1. Ni3Ga2Al in P-6m2, spin-orbit: if heavy: DFT-r2SCAN smallest principal value of the phonon-limited resistivity tensor at 300 K 2.73 micro-ohm cm, maximum-to-minimum directional resistivity ratio 9.33, r2SCAN Ziman electron-phonon resistivity at 77 K, SOC-corrected where applicable 0.82 micro-ohm cm, r2SCAN phonon-limited temperature coefficient of resistivity α at 300 K with any correction for spin-orbit coupling 0.379 % per K, r2SCAN Drude scattering time τ of electrons at 300 K, including any SOC correction 23.5 fs, ħω_p (r2SCAN, incl. any SOC correction) 5.56 eV
2. Li3Mn5Ni5Ge5 in C2: DFT-PBEsol smallest principal value of the phonon-limited resistivity tensor at 300 K 14.76 micro-ohm cm, average transport spin polarization P (phonon scattering only) 100 %, magnitude of the mean phonon-limited current spin polarization 100 %, maximum spin polarization of the phonon-limited current over all directions 100 %
3. Na4F in R-3m: DFT-r2SCAN smallest principal value of the phonon-limited resistivity tensor at 300 K 2.89 micro-ohm cm
4. Rh3Sn2Bi in P-62m: DFT-PBEsol smallest principal value of the phonon-limited resistivity tensor at 300 K 7.03 micro-ohm cm, maximum-to-minimum directional resistivity ratio 7.74, phonon contribution to the electrical resistivity at 77 K (Ziman formula) 3.07 micro-ohm cm, phonon-limited temperature coefficient of resistivity α (300 K) 0.352 % per K, τ_Drude(300 K) 19.8 fs, DFT-PBEsol intraband plasma frequency 3.84 eV
5. Fe4Co3 in I4/mmm: DFT-PBEsol smallest principal value of the phonon-limited resistivity tensor at 300 K 2.43 micro-ohm cm, average transport spin polarization P (phonon scattering only) 94 %, magnitude of the mean phonon-limited current spin polarization 94 %, maximum spin polarization of the phonon-limited current over all directions 96 %
6. ScZr3Ru4 in Im-3m: DFT-PBEsol smallest principal value of the phonon-limited resistivity tensor at 300 K 4.15 micro-ohm cm, maximum-to-minimum directional resistivity ratio 1.00, phonon contribution to the electrical resistivity at 77 K (Ziman formula) 0.55 micro-ohm cm, phonon-limited temperature coefficient of resistivity α (300 K) 0.371 % per K, τ_Drude(300 K) 40.5 fs, DFT-PBEsol intraband plasma frequency 5.40 eV
7. CoZn2Al6 in I4/mmm, spin-orbit: if heavy: DFT-r2SCAN smallest principal value of the phonon-limited resistivity tensor at 300 K 8.82 micro-ohm cm, maximum-to-minimum directional resistivity ratio 1.40, r2SCAN Ziman electron-phonon resistivity at 77 K, SOC-corrected where applicable 1.05 micro-ohm cm, r2SCAN phonon-limited temperature coefficient of resistivity α at 300 K with any correction for spin-orbit coupling 0.393 % per K, r2SCAN Drude scattering time τ of electrons at 300 K, including any SOC correction 13.1 fs, ħω_p (r2SCAN, incl. any SOC correction) 6.20 eV
8. MgHf2N3 in C2/m: DFT-PBEsol smallest principal value of the phonon-limited resistivity tensor at 300 K 19.73 micro-ohm cm, maximum-to-minimum directional resistivity ratio 1.11, phonon contribution to the electrical resistivity at 77 K (Ziman formula) 2.10 micro-ohm cm, phonon-limited temperature coefficient of resistivity α (300 K) 0.450 % per K, τ_Drude(300 K) 8.6 fs, DFT-PBEsol intraband plasma frequency 5.23 eV
9. Ir5Sn6Bi in I4mm: DFT-r2SCAN smallest principal value of the phonon-limited resistivity tensor at 300 K 58.09 micro-ohm cm
10. Ti3CN2 in Immm: DFT-PBEsol smallest principal value of the phonon-limited resistivity tensor at 300 K 12.20 micro-ohm cm, maximum-to-minimum directional resistivity ratio 1.25, phonon contribution to the electrical resistivity at 77 K (Ziman formula) 0.63 micro-ohm cm, phonon-limited temperature coefficient of resistivity α (300 K) 0.489 % per K, τ_Drude(300 K) 8.8 fs, DFT-PBEsol intraband plasma frequency 6.42 eV
11. Ru4Pd2Ag7Zn2Ge2Si in P4/mmm: DFT-PBEsol smallest principal value of the phonon-limited resistivity tensor at 300 K 5.74 micro-ohm cm, maximum-to-minimum directional resistivity ratio 12.13, phonon contribution to the electrical resistivity at 77 K (Ziman formula) 1.40 micro-ohm cm, phonon-limited temperature coefficient of resistivity α (300 K) 0.358 % per K, τ_Drude(300 K) 19.8 fs, DFT-PBEsol intraband plasma frequency 5.46 eV
12. Fe2CoRh in P4/mmm: DFT-PBEsol smallest principal value of the phonon-limited resistivity tensor at 300 K 3.85 micro-ohm cm, average transport spin polarization P (phonon scattering only) 93 %, magnitude of the mean phonon-limited current spin polarization 93 %, maximum spin polarization of the phonon-limited current over all directions 94 %
13. ZrNbC2 in P4/nmm: DFT-PBEsol smallest principal value of the phonon-limited resistivity tensor at 300 K 25.99 micro-ohm cm, maximum-to-minimum directional resistivity ratio 1.43, phonon contribution to the electrical resistivity at 77 K (Ziman formula) 3.84 micro-ohm cm, phonon-limited temperature coefficient of resistivity α (300 K) 0.421 % per K, τ_Drude(300 K) 5.4 fs, DFT-PBEsol intraband plasma frequency 5.28 eV
14. Mn2TiSi in Fm-3m: DFT-PBEsol smallest principal value of the phonon-limited resistivity tensor at 300 K 22.51 micro-ohm cm
15. MnCoRhSi in P4/nmm: DFT-PBEsol smallest principal value of the phonon-limited resistivity tensor at 300 K 15.56 micro-ohm cm, average transport spin polarization P (phonon scattering only) 100 %, magnitude of the mean phonon-limited current spin polarization 100 %, maximum spin polarization of the phonon-limited current over all directions 100 %
16. RbAg3Au2 in P6/mmm: DFT-r2SCAN smallest principal value of the phonon-limited resistivity tensor at 300 K 4.73 micro-ohm cm, maximum-to-minimum directional resistivity ratio 3.14, phonon-limited resistivity at 77 K from the Ziman formula (r2SCAN) 1.96 micro-ohm cm, temperature coefficient of the phonon-limited resistivity at 300 K in r2SCAN 0.340 % per K, Drude relaxation time at 300 K (r2SCAN) 17.8 fs, r2SCAN plasma frequency 5.63 eV
17. CaZn2Al2Ge2 in P-3m1: DFT-r2SCAN smallest principal value of the phonon-limited resistivity tensor at 300 K 17.04 micro-ohm cm, maximum-to-minimum directional resistivity ratio 109.91, phonon-limited resistivity at 77 K from the Ziman formula (r2SCAN) 4.48 micro-ohm cm, temperature coefficient of the phonon-limited resistivity at 300 K in r2SCAN 0.358 % per K, Drude relaxation time at 300 K (r2SCAN) 19.6 fs, r2SCAN plasma frequency 3.13 eV
18. TiZn3Si in P4/nmm, spin-orbit: if heavy: DFT-r2SCAN smallest principal value of the phonon-limited resistivity tensor at 300 K 22.39 micro-ohm cm, maximum-to-minimum directional resistivity ratio 1.64, r2SCAN Ziman electron-phonon resistivity at 77 K, SOC-corrected where applicable 3.70 micro-ohm cm, r2SCAN phonon-limited temperature coefficient of resistivity α at 300 K with any correction for spin-orbit coupling 0.374 % per K, r2SCAN Drude scattering time τ of electrons at 300 K, including any SOC correction 12.6 fs, ħω_p (r2SCAN, incl. any SOC correction) 3.89 eV
19. Fe3CoNi4 in P4/mmm: DFT-PBEsol smallest principal value of the phonon-limited resistivity tensor at 300 K 2.44 micro-ohm cm, average transport spin polarization P (phonon scattering only) 89 %, magnitude of the mean phonon-limited current spin polarization 89 %, maximum spin polarization of the phonon-limited current over all directions 89 %
20. Au4Be3 in I4/mmm: DFT-PBEsol smallest principal value of the phonon-limited resistivity tensor at 300 K 9.14 micro-ohm cm, maximum-to-minimum directional resistivity ratio 1.17, phonon contribution to the electrical resistivity at 77 K (Ziman formula) 1.76 micro-ohm cm, phonon-limited temperature coefficient of resistivity α (300 K) 0.367 % per K, τ_Drude(300 K) 7.6 fs, DFT-PBEsol intraband plasma frequency 8.21 eV
21. Ni3GaTe2 in P63/mmc: DFT-r2SCAN smallest principal value of the phonon-limited resistivity tensor at 300 K 17.78 micro-ohm cm
22. Li2CaO in P4/nmm: DFT-r2SCAN smallest principal value of the phonon-limited resistivity tensor at 300 K 16.48 micro-ohm cm, maximum-to-minimum directional resistivity ratio 1173, phonon-limited resistivity at 77 K from the Ziman formula (r2SCAN) 3.45 micro-ohm cm, temperature coefficient of the phonon-limited resistivity at 300 K in r2SCAN 0.377 % per K, Drude relaxation time at 300 K (r2SCAN) 13.0 fs, r2SCAN plasma frequency 3.90 eV
23. Rb2Zn2As2Br in I4/mmm: DFT-PBEsol smallest principal value of the phonon-limited resistivity tensor at 300 K 24.82 micro-ohm cm, maximum-to-minimum directional resistivity ratio 649.90, phonon contribution to the electrical resistivity at 77 K (Ziman formula) 7.55 micro-ohm cm, phonon-limited temperature coefficient of resistivity α (300 K) 0.347 % per K, τ_Drude(300 K) 12.7 fs, DFT-PBEsol intraband plasma frequency 3.22 eV
24. CuGeAsSe in R3m: DFT-r2SCAN smallest principal value of the phonon-limited resistivity tensor at 300 K 49.60 micro-ohm cm